| Formula | Case | Functional | Remark | Result |
|---|---|---|---|---|
| amorphous SiO2 with 4.1 OH per nm² | tetrakis(dimethylamido)titanium adsorbed on a full inhibitor layer of acetic acid (bound by AcOH + OH* → C2H3O2* + H2O; 3.4 per nm²), less one molecule per cell,, 1.45 nm² cell | transition-state theory on ωB97M-V//r²SCAN+rVV10 | not checked against measurements; one patch of a glass that a learned potential made; the slab has a lower form; with estimated vibrations | E_a(molecular desorption, 250 °C) in the Arrhenius rate law 0.77 eV; common logarithm of k_des in s⁻¹ for the molecularly adsorbed species leaving intact at 150 °C 9.7; common logarithm of k_des in s⁻¹ for the molecularly adsorbed species leaving intact at 250 °C 11.4; common logarithm of k_des in s⁻¹ for the molecularly adsorbed species leaving intact at 350 °C 12.6 |
| clean W(110) surface | tetraisopropoxohafnium adsorbed on a full inhibitor layer of aniline (bound by aniline → C6H6N* + ½ H2; 2.0 per nm²), less one molecule per cell,, 1.48 nm² supercell | transition-state theory on optB88-vdW//r²SCAN+rVV10 | not checked against measurements; with estimated vibrations | E_a(molecular desorption, 250 °C) in the Arrhenius rate law 3.09 eV; common logarithm of k_des in s⁻¹ for the molecularly adsorbed species leaving intact at 150 °C -14.2; common logarithm of k_des in s⁻¹ for the molecularly adsorbed species leaving intact at 250 °C -7.1; common logarithm of k_des in s⁻¹ for the molecularly adsorbed species leaving intact at 350 °C -2.4 |
| clean Ru(10-10) surface | HfCl4 adsorbed, 0.92 nm² supercell | transition-state theory on optB88-vdW//r²SCAN+rVV10 | not checked against measurements; its electronic state is in doubt; r2SCAN+rVV10's magnetism here may be an artefact | E_a(molecular desorption, 250 °C) in the Arrhenius rate law 3.75 eV; common logarithm of k_des in s⁻¹ for the molecularly adsorbed species leaving intact at 150 °C -27.2; common logarithm of k_des in s⁻¹ for the molecularly adsorbed species leaving intact at 250 °C -18.6; common logarithm of k_des in s⁻¹ for the molecularly adsorbed species leaving intact at 350 °C -12.8; common logarithm of k_des in s⁻¹ for the molecularly adsorbed species leaving intact at 450 °C -8.6 |
| (0001) surface of β-Si3N4 with 6.0 OH and 6.0 NH groups per square nanometre | (cyclopentadienyl)trimethoxohafnium adsorbed, 1.50 nm² supercell | transition-state theory on HSE06-D3(BJ)//r²SCAN+rVV10 | not checked against measurements; the slab has a lower form | E_a(molecular desorption, 250 °C) in the Arrhenius rate law 1.14 eV; common logarithm of k_des in s⁻¹ for the molecularly adsorbed species leaving intact at 150 °C 8.2; common logarithm of k_des in s⁻¹ for the molecularly adsorbed species leaving intact at 250 °C 10.8; common logarithm of k_des in s⁻¹ for the molecularly adsorbed species leaving intact at 350 °C 12.5 |
| amorphous HfO2 with 6.7 OH per 100 Å² of surface | AsH3 adsorbed, 1.19 nm² supercell | transition-state theory on rev-vdW-DF2//r²SCAN+rVV10 | not checked against measurements; one patch of a glass that a learned potential made | E_a(molecular desorption, 250 °C) in the Arrhenius rate law 0.31 eV; common logarithm of k_des in s⁻¹ for the molecularly adsorbed species leaving intact at 150 °C 11.0; common logarithm of k_des in s⁻¹ for the molecularly adsorbed species leaving intact at 250 °C 11.7; common logarithm of k_des in s⁻¹ for the molecularly adsorbed species leaving intact at 350 °C 12.2; common logarithm of k_des in s⁻¹ for the molecularly adsorbed species leaving intact at 450 °C 12.5 |
| amorphous Al2O3 with 7.2 OH per 100 Å² of surface | bis(cyclopentadienyl)dihydridomolybdenum adsorbed on a full inhibitor layer of acetic acid (bound by AcOH + OH* → C2H3O2* + H2O; 5.4 per nm²), 1.11 nm² supercell | transition-state theory on ωB97M-V//r²SCAN+rVV10 | not checked against measurements; one patch of a glass that a learned potential made; the reference layer relaxed to a lower form; the slab has a lower form; with estimated vibrations | E_a(molecular desorption, 250 °C) in the Arrhenius rate law 0.63 eV; common logarithm of k_des in s⁻¹ for the molecularly adsorbed species leaving intact at 150 °C 9.5; common logarithm of k_des in s⁻¹ for the molecularly adsorbed species leaving intact at 250 °C 11.0; common logarithm of k_des in s⁻¹ for the molecularly adsorbed species leaving intact at 350 °C 12.0 |